Simulation summary

PBEsol ΔSCF on r2SCAN+rVV10 geometries run on hydroxylated monoclinic HfO₂(1̄11) surface (2.3 terminal OH/nm², 2.3 bridging OH/nm²), surface O atom (bonded to Hf, and to Hf of the adsorbate; accepting an H bond from O; level with the adsorbate-free surface's top heavy atom) beside the adsorbed product of the step O-Hf(NEtMe)3* + O → O-Hf(NEtMe)2(NMeCHMe)* + OH (earlier: Hf(NEtMe)4 binds at O-H and loses NEtMe as HNEtMe), adsorption density 0.76 nm⁻² (remark: its lab check passed, but had no case like this; the product may have lower forms) finished: E_B(O 1s) (adsorbate-free surface E_vac = 0, calibrated to one experimental line) = 535.11 eV, O 1s chemical shift referenced to the substrate's own O 1s line = -0.24 eV
r2SCAN ΔSCF on r2SCAN+rVV10 geometries run on clean α-Al₂O₃(0001) surface, surface O atom (bonded to 3 Al, and to Ti of the adsorbate; 0.1 Å below the adsorbate-free surface's top heavy atom; O-Al 1.83 to 2.07 Å, O-adsorbate Ti 1.97 Å; one of 2 alike) beside intact adsorbed TiBr4, adsorption density 0.73 nm⁻² (remark: its lab check passed, but had no case like this; partly dissociated, with a bond stretched by over 18%) finished: E_B(O 1s) (adsorbate-free surface E_vac = 0, calibrated to one experimental line) = 536.32 eV, O 1s chemical shift referenced to the substrate's own O 1s line = 0.98 eV, initial-state O 1s chemical shift referenced to the substrate signal = 1.43 eV, screening component of the substrate-referenced oxygen 1s binding-energy shift = -0.45 eV
PBEsol ΔSCF on r2SCAN+rVV10 geometries run on (0001)-oriented hexagonal La₂O₃ with a hydroxylated surface carrying 10.0 OH sites per nm², surface O atom (bonded to 2 H and 2 La; donating 2 H bonds to O; 0.3 Å above the adsorbate-free surface's top heavy atom) beside reacted HBr (split into Br (on La) and H (on O)), adsorption density 0.83 nm⁻² (remark: its lab check passed, but had no case like this; one of several forms of this termination; the surface is metastable, as it has a lower form; other products may be lower; a little less sure, as it converged slowly) finished: E_B(O 1s) (adsorbate-free surface E_vac = 0, calibrated to one experimental line) = 536.09 eV
r2SCAN ΔSCF on r2SCAN+rVV10 geometries run on amorphous SiO₂ with a surface OH density of 4.1 nm⁻², O atom (in CH5OSi; bonded to H and Si; accepting an H bond from O) of the adsorbed product of the step O-SiHMe(OEt)* + H2O → O-SiHMe(OH)* + EtOH (earlier: SiHMe(OEt)2 binds at O-H and loses OEt as EtOH), adsorption density 0.69 nm⁻² (remark: its lab check passed, but had no case like this; one small patch, and a learned potential made the glass; the surface is metastable, as it has a lower form; the product may have lower forms) finished: E_B(O 1s) (adsorbate-free surface E_vac = 0, calibrated to one experimental line) = 538.74 eV, O 1s chemical shift referenced to the substrate's own O 1s line = 0.53 eV, initial-state O 1s chemical shift referenced to the substrate signal = 0.14 eV, screening component of the substrate-referenced oxygen 1s binding-energy shift = 0.39 eV
r2SCAN ΔSCF on r2SCAN+rVV10 geometries run on surface-hydroxylated m-ZrO₂(001) (7.5 OH_br/nm²), surface O atom (bonded to 2 Zr, and to Hf of the adsorbate; 0.2 Å below the adsorbate-free surface's top heavy atom) beside the adsorbed product of the step O-H* + O-Hf(NEtMe)3* → (O)2Hf(NEtMe)2* + HNEtMe (earlier: Hf(NEtMe)4 binds at O-H and loses NEtMe as HNEtMe), adsorption density 0.93 nm⁻² (remark: its lab check passed, but had no case like this; the product may have lower forms) finished: E_B(O 1s) (adsorbate-free surface E_vac = 0, calibrated to one experimental line) = 535.65 eV, O 1s chemical shift referenced to the substrate's own O 1s line = 0.62 eV, initial-state O 1s chemical shift referenced to the substrate signal = 0.41 eV, screening component of the substrate-referenced oxygen 1s binding-energy shift = 0.21 eV